1. a-SiO2 slab with 4.1 surface OH per nm², chlorotrimethylsilane adsorbed, A = 1.45 nm² per cell: r²SCAN+rVV10 (remark: one patch of a glass that a learned potential made; the slab has a lower form) closest approach of the molecule's Cl to any surface H atom 2.21 Å, Δd_max(Si–Cl)/d0 upon adsorption 3 %, net molecular charge in the adsorbed state (Bader partitioning) 0.06 e